Calculated properties

ordered K1.25Li0.75O in P-43m by MACE-MPA-0 (machine-learned potential) (remark: doubtful: the cell and its end members may not have kept one structure) -> enthalpy of mixing ΔH_mix from the Fm-3m end members Li2O and K2O 298.6 meV per atom
K7LiO4 in P-43m by DFT-r2SCAN (remark: doubtful: the cell and its end members may not have kept one structure) -> enthalpy of mixing ΔH_mix from the Fm-3m end members Li2O and K2O 119.5 meV per atom
ordered K0.25Li1.75O in P-43m by RPA@r2SCAN (remark: doubtful: the cell and its end members may not have kept one structure) -> enthalpy of mixing ΔH_mix from the Fm-3m end members Li2O and K2O 234.7 meV per atom